DFT results

compound; system; theory; remark; result
Ru(0001)-(2×2) with 0.25 ML of O in hcp sites; Hf atom (bonded to H and 12 C) of intact adsorbed HfCp2Me2, adsorption density 0.99 nm⁻²; RPBE ΔSCF on r2SCAN+rVV10 geometries; "its lab check passed, but had no case like this; its calibration, in a metal, may not carry over; at best metastable, as a reacted form is lower; less sure for a transition metal in a compound"; hafnium 4f7/2 electron binding energy below the Fermi level after calibration against a single experimental peak 15.81 eV
amorphous HfO2 with 6.7 OH per nm²; "surface Hf atom (bonded to 6 O, and to I of the adsorbate; 3.3 Å below the adsorbate-free surface's top heavy atom) beside intact adsorbed EtI, coverage 0.84 per nm²"; HSE06 ΔSCF on r2SCAN+rVV10 geometries; "its lab check passed, but had no case like this; one small patch, and a learned potential made the glass; its calibration, in a metal, may not carry over; less sure for a transition metal in a compound"; Hf 4f7/2 core ionization energy (relative to the vacuum level of the surface with no adsorbate, calibrated using one experimental peak) 20.75 eV
clean (111) surface of platinum; "Hf atom (in Cl3Hf; bonded to 3 Cl, and to 3 Pt of the surface) of the adsorbed product of the step HfCl4 → HfCl3* + Cl*, adsorption density 0.94 nm⁻²"; PBEsol ΔSCF on r2SCAN+rVV10 geometries; "its lab check passed, but had no case like this; the program warned about the relaxation's electronic state; its calibration, in a metal, may not carry over; the product may have lower forms; less sure for a transition metal in a compound"; hafnium 4f7/2 electron binding energy below the Fermi level after calibration against a single experimental peak 15.38 eV
clean (111) surface of aluminum; "Hf atom (in Cl3Hf; bonded to 3 Cl, and to 3 Al of the surface) of the adsorbed product of the step HfCl4 → HfCl3* + Cl*, adsorption density 0.91 nm⁻²"; PBEsol ΔSCF on r2SCAN+rVV10 geometries; "its lab check passed, but had no case like this; its calibration, in a metal, may not carry over; the product may have lower forms; less sure for a transition metal in a compound"; hafnium 4f7/2 electron binding energy below the Fermi level after calibration against a single experimental peak 15.69 eV
(101)-oriented α-cristobalite SiO2 with a single-silanol surface concentration of 4.9 × 10¹⁴ cm⁻²; "Hf atom (in C9H17HfN2O3; bonded to 2 N and C, and to 2 O of the surface) of the adsorbed product of the step O-Hf(C5H5)(NMe2)2* + O3 → O-Hf(NMe2)2(C5H5O3)* (earlier: HfCp(NMe2)3 binds at O-H and loses NMe2 as HNMe2), adsorption density 0.61 nm⁻²"; HSE06 ΔSCF on r2SCAN+rVV10 geometries; "its lab check passed, but had no case like this; its calibration, in a metal, may not carry over; the product may have lower forms; less sure for a transition metal in a compound"; Hf 4f7/2 core ionization energy (relative to the vacuum level of the surface with no adsorbate, calibrated using one experimental peak) 21.46 eV
gaseous tetrakis(ethylmethylamido)hafnium (Hf(NEtMe)4); Hf atom (bonded to 4 N), isolated molecule; PBEsol ΔSCF on r2SCAN+rVV10 geometries; "its lab check passed, but lacked some of these elements; its calibration, in a metal, may not carry over; less sure for a transition metal in a compound"; Hf 4f7/2 binding energy (referenced to the vacuum level, calibrated to one measured line) 19.86 eV
β-Si3N4(0001) with 6.0 F and 6.0 NH per nm²; "Hf atom (in C4H12HfO4; bonded to 4 O, and to F of the surface) of reacted Hf(OMe)4 (turned into C4H12FHfO4 (with F from the slab, on Si)), adsorption density 0.67 nm⁻²"; PBEsol ΔSCF on r2SCAN+rVV10 geometries; "its lab check passed, but had no case like this; its calibration, in a metal, may not carry over; other products may be lower; less sure for a transition metal in a compound"; Hf 4f7/2 core ionization energy (relative to the vacuum level of the surface with no adsorbate, calibrated using one experimental peak) 21.05 eV
TiN(111) slab capped by a complete O plane in place of the next N plane, with one O–H bond per three capping O atoms; Hf atom (bonded to 4 Br, and to O of the surface) of intact adsorbed HfBr4, adsorption density 1.08 nm⁻²; PBEsol ΔSCF on r2SCAN+rVV10 geometries; "its lab check passed, but had no case like this; an idealized termination; its calibration, in a metal, may not carry over; less sure for a transition metal in a compound"; hafnium 4f7/2 electron binding energy below the Fermi level after calibration against a single experimental peak 16.47 eV
gaseous methoxo(methyl)bis(methylcyclopentadienyl)hafnium (Hf(MeCp)2Me(OMe)); Hf atom (bonded to O and 11 C), isolated molecule; RPBE ΔSCF on r2SCAN+rVV10 geometries; "its lab check passed, but lacked some of these elements; its calibration, in a metal, may not carry over; less sure for a transition metal in a compound"; Hf 4f7/2 binding energy (referenced to the vacuum level, calibrated to one measured line) 20.62 eV
ZrO2(-111) (monoclinic, clean surface); Hf atom (bonded to 4 N, and to 2 O of the surface) of intact adsorbed Hf(NEtMe)4, adsorption density 0.75 nm⁻²; PBEsol ΔSCF on r2SCAN+rVV10 geometries; "its lab check passed, but had no case like this; its calibration, in a metal, may not carry over; less sure for a transition metal in a compound"; Hf 4f7/2 core ionization energy (relative to the vacuum level of the surface with no adsorbate, calibrated using one experimental peak) 20.19 eV
gaseous hafnium tetrafluoride (HfF4); Hf atom (bonded to 4 F), one molecule in free space; PBEsol ΔSCF on r2SCAN+rVV10 geometries; "its lab check passed, but lacked some of these elements; its calibration, in a metal, may not carry over; less sure for a transition metal in a compound"; Hf 4f7/2 binding energy (referenced to the vacuum level, calibrated to one measured line) 24.86 eV
hydroxylated α-Al2O3(0001) surface with 15.3 bridging OH groups per nm²; "Hf atom (in C12H30HfN3; bonded to 3 N, and to 3 O of the surface) of the adsorbed product of the step O-H* + Hf(NEt2)4 → O-Hf(NEt2)3* + HNEt2, adsorption density 0.73 nm⁻²"; HSE06 ΔSCF on r2SCAN+rVV10 geometries; "its lab check passed, but had no case like this; its calibration, in a metal, may not carry over; the product may have lower forms; less sure for a transition metal in a compound"; Hf 4f7/2 core ionization energy (relative to the vacuum level of the surface with no adsorbate, calibrated using one experimental peak) 19.46 eV
bare cubic TaN(100), distorted; Hf atom (bonded to 4 Cl, and to N of the surface) of intact adsorbed HfCl4, coverage 0.65 per nm²; PBEsol ΔSCF on r2SCAN+rVV10 geometries; "its lab check passed, but had no case like this; the thin slab distorts; the surface is metastable, as it has a lower form; the slab is probably too thin, so it may be 0.4 eV off; its calibration, in a metal, may not carry over; less sure for a transition metal in a compound"; hafnium 4f7/2 electron binding energy below the Fermi level after calibration against a single experimental peak 15.45 eV
hydroxylated wurtzite ZnO(0001) (5.6 bridging OH/nm²); "Hf atom (in C6H18HfN3; bonded to 3 N, and to 2 O of the surface) of the adsorbed product of the step O-H* + Hf(NMe2)4 → O-Hf(NMe2)3* + HNMe2, adsorption density 0.92 nm⁻²"; r2SCAN ΔSCF on r2SCAN+rVV10 geometries; "its lab check passed, but had no case like this; the slab has an unscreened polarization field; the slab's own field lowers the top's lines by roughly 0.2 eV against the substrate's; its calibration, in a metal, may not carry over; the product may have lower forms; less sure for a transition metal in a compound"; Hf 4f7/2 core ionization energy (relative to the vacuum level of the surface with no adsorbate, calibrated using one experimental peak) 18.54 eV
clean (110) surface of tungsten; Hf atom (bonded to 4 I, and to 4 W of the surface) of intact adsorbed HfI4, adsorption density 0.88 nm⁻²; RPBE ΔSCF on r2SCAN+rVV10 geometries; "its lab check passed, but had no case like this; partly dissociated, with a bond stretched by over 18%; its calibration, in a metal, may not carry over; less sure for a transition metal in a compound"; hafnium 4f7/2 electron binding energy below the Fermi level after calibration against a single experimental peak 14.94 eV
In2O3(111) (bixbyite, hydroxylated, bridging OH: 3.4 nm⁻²); "Hf atom (in Cl3Hf; bonded to 3 Cl, and to 2 O of the surface) of the adsorbed product of the step O-H* + HfCl4 → O-HfCl3* + HCl, adsorption density 0.56 nm⁻²"; HSE06 ΔSCF on r2SCAN+rVV10 geometries; "its lab check passed, but had no case like this; its calibration, in a metal, may not carry over; the product may have lower forms; less sure for a transition metal in a compound"; Hf 4f7/2 core ionization energy (relative to the vacuum level of the surface with no adsorbate, calibrated using one experimental peak) 21.23 eV